r2SCAN meta-GGA predicts that the Ca-Au-Zn compound Ca2Au3Zn6 (P-62m) has a DOS at the Fermi level of 0.35 per eV per atom.
r2SCAN meta-GGA predicts that the Ta-V-Mo compound TaV2Mo (P4/mmm) has a number of electrons in occupied 5d states per Ta atom of 4.1, a centre of gravity of the occupied Ta 5d states with respect to the Fermi energy of -1.89 eV, a number of electrons in occupied 3d states per V atom of 3.9, a centre of gravity of the occupied V 3d states with respect to the Fermi energy of -1.45 eV, a number of electrons in occupied 4d states per Mo atom of 5.4 and a centre of gravity of the occupied Mo 4d states with respect to the Fermi energy of -2.09 eV.
r2SCAN meta-GGA gives Y3Zr2NbN6 (yttrium zirconium niobium nitride) (C2/m) a shear modulus of 153 GPa, a Young's modulus E of 373 GPa, a transverse contraction ratio of 0.22, a density of 6.73 g cm⁻³, a bulk modulus of elasticity of 221 GPa and an elastic anisotropy (universal index) of 0.08.
r2SCAN meta-GGA gives the 193Ir Mössbauer spectrum of MgTaRhIr (I-4m2) an Ir isomer shift δ (vs. Ir metal) of 1.07 mm/s.
r2SCAN shifted to the HSE06 gap gives ZnTa2O6 (Imm2) a long-wavelength index of refraction of 2.15, an electronic part of the relative permittivity (εel) of 4.61, an index of refraction n for 589 nm light of 2.21, a static electronic birefringence of 0.098, an optical birefringence at 589 nm of 0.112 and a V-number of 27.
r2SCAN meta-GGA predicts that Ba3Lu2IrO9 (P-3m1) has an EFG Vzz (Lu) of 0.69 ×10²¹ V/m², a (Vxx − Vyy)/Vzz at the Lu site of 0.03, an absolute value of eQV_zz/h at the lutetium nucleus of 58.0 MHz and a highest NQR transition frequency for Lu of 12.4 MHz.
r2SCAN meta-GGA predicts that BaGeTeO6 (P-6c2) has an energy separation ΔE to the next valence band of 0.08 eV.
r2SCAN+rVV10 gives BaGeS2 (Pmc21) an energy separation ΔE to the next valence band of 0.00 eV.